Computed values

We ran scalar-relativistic r²SCAN on the Ar + Cd system (two neutral atoms in free space) (lowest electronic state found, classical scattering by the repulsive part of the potential, Ar striking Cd at rest, by laboratory energy) (remark: not checked against measurements) and found that its cross-section for nuclear stopping at an energy of 136 eV is 223 eV Å², its cross-section for nuclear stopping at an energy of 407 eV is 396 eV Å² and its cross-section for nuclear stopping at an energy of 1355 eV is 704 eV Å². We ran scalar-relativistic r²SCAN on an isolated pair of neutral F and Al atoms (lowest electronic state found, classical scattering by the repulsive part of the potential, Al striking F at rest, by laboratory energy) (remark: not checked against measurements) and found that its cross-section for nuclear stopping at an energy of 242 eV is 248 eV Å², its cross-section for nuclear stopping at an energy of 726 eV is 387 eV Å², its cross-section for nuclear stopping at an energy of 2420 eV is 533 eV Å² and its cross-section for nuclear stopping at an energy of 7261 eV is 635 eV Å². We ran scalar-relativistic r²SCAN on the Na + Lu system (two neutral atoms in free space) (lowest electronic state found, classical scattering by the repulsive part of the potential, Na striking Lu at rest, by laboratory energy) (remark: not checked against measurements) and found that its cross-section for nuclear stopping at an energy of 113 eV is 82.6 eV Å², its cross-section for nuclear stopping at an energy of 339 eV is 143 eV Å², its cross-section for nuclear stopping at an energy of 1131 eV is 246 eV Å² and its cross-section for nuclear stopping at an energy of 3394 eV is 370 eV Å². We ran scalar-relativistic r²SCAN on the Na + P system (two neutral atoms in free space) (lowest electronic state found, classical scattering by the repulsive part of the potential, Na striking P at rest, by laboratory energy) (remark: not checked against measurements) and found that its cross-section for nuclear stopping at an energy of 174 eV is 204 eV Å², its cross-section for nuclear stopping at an energy of 523 eV is 343 eV Å², its cross-section for nuclear stopping at an energy of 1742 eV is 505 eV Å² and its cross-section for nuclear stopping at an energy of 5227 eV is 598 eV Å². We ran scalar-relativistic r²SCAN on an isolated pair of neutral Sr and Ta atoms (lowest electronic state found, classical scattering by the repulsive part of the potential, Sr striking Ta at rest, by laboratory energy) (remark: not checked against measurements) and found that its cross-section for nuclear stopping at an energy of 148 eV is 330 eV Å², its cross-section for nuclear stopping at an energy of 445 eV is 635 eV Å², its cross-section for nuclear stopping at an energy of 1484 eV is 1190 eV Å² and its cross-section for nuclear stopping at an energy of 4453 eV is 1990 eV Å². When the Si + Pb system (two neutral atoms in free space) (lowest electronic state found, classical scattering by the repulsive part of the potential, Pb striking Si at rest, by laboratory energy) is calculated with scalar-relativistic r²SCAN (remark: not checked against measurements), the cross-section for nuclear stopping at an energy of 838 eV is 742 eV Å², the cross-section for nuclear stopping at an energy of 2513 eV is 1380 eV Å², the cross-section for nuclear stopping at an energy of 8378 eV is 2460 eV Å² and the cross-section for nuclear stopping at an energy of 25133 eV is 3690 eV Å². We ran scalar-relativistic r²SCAN on the Fe + Tc system (two neutral atoms in free space) (lowest electronic state found, classical scattering by the repulsive part of the potential, Fe striking Tc at rest, by laboratory energy) (remark: not checked against measurements) and found that its cross-section for nuclear stopping at an energy of 157 eV is 258 eV Å², its cross-section for nuclear stopping at an energy of 471 eV is 509 eV Å², its cross-section for nuclear stopping at an energy of 1570 eV is 984 eV Å² and its cross-section for nuclear stopping at an energy of 4711 eV is 1570 eV Å². When the Te + Ta system (two neutral atoms in free space) (lowest electronic state found, classical scattering by the repulsive part of the potential, Ta striking Te at rest, by laboratory energy) is calculated with scalar-relativistic r²SCAN (remark: not checked against measurements), the cross-section for nuclear stopping at an energy of 242 eV is 672 eV Å², the cross-section for nuclear stopping at an energy of 725 eV is 1290 eV Å², the cross-section for nuclear stopping at an energy of 2418 eV is 2450 eV Å² and the cross-section for nuclear stopping at an energy of 7254 eV is 4140 eV Å².